Calculated properties

* RbNpMoO6 (C2/m): DFT (r2SCAN) sizes of spin moments (with spin-orbit coupling, Mo) 0.14 μB, net spin moment (with spin-orbit coupling) 1.78 μB per formula unit
* Eu7Au3 (P6_3mc): DFT (r2SCAN) sizes of spin moments (with spin-orbit coupling, Eu) 6.88 μB, net spin moment (with spin-orbit coupling) 51.94 μB per formula unit
* Cs2SrEuSb2 (P-4m2): r2SCAN+rVV10 sizes of spin moments (with spin-orbit coupling, Eu) 6.92 μB
* TiAu5Zn4 (Pmmm): DFT (r2SCAN) sizes of spin moments (with spin-orbit coupling, Ti) 0.76 μB
* GdZnTl (P6_3/mmc): DFT (r2SCAN) sizes of spin moments (with spin-orbit coupling, Gd) 7.23 μB, net spin moment (with spin-orbit coupling) 7.42 μB per formula unit
* Na2InPuBr8 (P2/m): r2SCAN+U sizes of spin moments (with spin-orbit coupling, Pu) 4.63 μB
* TlCa2PuBr8 (P2/m): r2SCAN+rVV10 sizes of spin moments (with spin-orbit coupling, Pu) 4.64 μB, net spin moment (with spin-orbit coupling) 4.86 μB per formula unit
* K3NpO2F5 (I41/amd): DFT (r2SCAN) sizes of spin moments (with spin-orbit coupling, Np) 0.72 μB, net spin moment (with spin-orbit coupling) 0.91 μB per formula unit
* YHgTc2O8 (P-3m1): r2SCAN+rVV10 sizes of spin moments (with spin-orbit coupling, Tc) 0.20 μB, net spin moment (with spin-orbit coupling) 0.99 μB per formula unit
* MoCrIr2 (P4/mmm): DFT (r2SCAN) sizes of spin moments (with spin-orbit coupling, Mo) 0.16 μB, sizes of spin moments (with spin-orbit coupling, Cr) 2.65 μB
* Pb2NiUS5 (Cmc21): DFT (r2SCAN) sizes of spin moments (with spin-orbit coupling, Ni) 1.14 μB, sizes of spin moments (with spin-orbit coupling, U) 1.43 μB, net spin moment (with spin-orbit coupling) 0.11 μB per formula unit
* NaOsO4 (I4_1/a): DFT (r2SCAN) sizes of spin moments (with spin-orbit coupling, Os) 0.27 μB